Mn2MoO6 (P-1)
functional: r²SCAN+U
magnetization M: 0.00 μB per atom

KSr2RuTc2O9 (I4/mmm)
functional: DFT-HSE06
formation enthalpy: -1.93 eV per atom

ZnTi2GeS6 (I41/amd)
functional: r²SCAN+rVV10
V/N: 19.5 Å³/atom

Ru2Pd3Sb5 (P21/c)
functional: r²SCAN+rVV10
computed band gap: 0.00 eV

BiSbSe4 (C2/m)
functional: r²SCAN+rVV10
crystal density: 6.02 g/cm³
energy relative to the most stable decomposition products: 35 meV/atom
cohesive energy of the solid: 2.96 eV per atom

CoRhZrTe6 (C2/m)
functional: r²SCAN+rVV10
V/N: 25.9 Å³/atom

FePd2 (I4/mmm)
functional: PBEsol+DMFT at 600 K with a fixed double counting, paramagnetic
computed paramagnetic-phase band gap from dynamical mean-field theory: 0.0 eV
largest instantaneous local magnetic moment along one axis from DMFT: 3.03 Bohr magnetons
max. long-lived local moment mz (DMFT, PM phase): 2.89 Bohr magnetons

ZnSn2Sb2(015) (Imma)
functional: r²SCAN+rVV10
WF: 4.64 eV

HfTaW2 (P3m1)
functional: DFT-r2SCAN
V/N: 18.4 Å³/atom

C14 CeOs2 (P63/mmc)
functional: DFT-r2SCAN
total density of states (TDOS) at EF: 1.04 per eV per atom

CsFeMoO5 (P31)
functional: DFT-r2SCAN
compression modulus: 18 GPa

CsFeSe2 (C2/m)
functional: r²SCAN+rVV10
formation enthalpy: -0.98 eV per atom

Cs8MoAs14S4 (C2)
functional: DFT-HSE06
computed minimum direct energy gap: 0.66 eV
computed energy gap including spin-orbit interaction: 0.64 eV

Ca3Fe4Cu2As6 (C2/m)
functional: DFT-r2SCAN
maximum local magnetic moment: 2.88 Bohr magnetons
magnetization: 0.00 T
spin polarization ratio at the Fermi energy (absolute value): 0.00 %
ferromagnetic stabilization energy relative to the lowest competing magnetic order: -98.3 meV per magnetic atom

Lu2HgSiO6 (P42/nnm)
functional: r²SCAN+rVV10
magnetization M: 0.00 μB per atom

Na4Mn2Sc3RhO10 (Cm)
functional: DFT-r2SCAN
compression modulus: 122 GPa

Ba3Sr6La6Al6Re4O35(101) (Immm)
functional: DFT-r2SCAN
remark: may be polar
surface energy σ: 1.60 J m-2

ZnGaSe2 (Pnnm)
functional: r²SCAN+rVV10
V/N: 24.1 Å³/atom

SrSi9(0001) (R-3m), alternative termination
functional: DFT-r2SCAN
surface energy σ: 1.29 J m-2

K3Mn5Al2TiO16 (P1)
functional: r²SCAN+rVV10
formation enthalpy: -2.47 eV per atom

In2O (Imma)
functional: DFT-r2SCAN
magnetization M: 0.00 μB per atom

CaBi(PO4)Cl2 (C2)
functional: r²SCAN+rVV10
V/N: 17.6 Å³/atom

Tl8In6Se11 (Cm)
functional: HSE06+D3
V/N: 29.4 Å³/atom

MgZrSnO4 (Pnma)
functional: r²SCAN+rVV10
V/N: 12.9 Å³/atom